Q: What does r²SCAN+rVV10 give for the KI(100)/Zr3GeO8(001) interface?
A: The work of separation is 0.397 J m⁻², the shortest interatomic distance across the interface is 2.96 angstrom and the interface dipole is -1.00 eV.

Task: estimate the HSE06 + SOC result for the Zn0.5Cd0.5Se/Cd0.1875Mg0.8125S heterojunction, (001) orientation, at the in-plane lattice constant of Zn0.625Cd0.375Se.
Answer: CBM of Cd0.1875Mg0.8125S relative to Zn0.5Cd0.5Se 0.784 eV, VBM of Zn0.5Cd0.5Se relative to Cd0.1875Mg0.8125S 1.24 eV, calculated band gap E_g of Zn0.5Cd0.5Se 1.74 eV and calculated band gap E_g of Cd0.1875Mg0.8125S 3.76 eV

Q: What does r2SCAN give for Pt/a-ZrO2 (remark: a learned potential made the glass)?
A: The separated-electrode WF is 5.36 eV and the unrelaxed W_ad is 1.41 J m⁻².

Task: estimate the r2SCAN result for the (102) face of Er2RuIr (P4/mmm).
Answer: vacuum work function 3.8 eV